Within PBEsol0, Ga3Al3As2PSb3 (P31c) (remark: doubtful: it includes the strain energy of another functional's geometry) is found to have a ΔE relative to the P31m ordered structure (67% unlike pairs) of 0.867 meV per atom. Within HSEsol, Na2LiGa3S3Se3 (P31c) (remark: doubtful: it includes the strain energy of another functional's geometry) is found to have a ΔE relative to the P31m ordered structure (67% unlike pairs) of -1.093 meV per atom.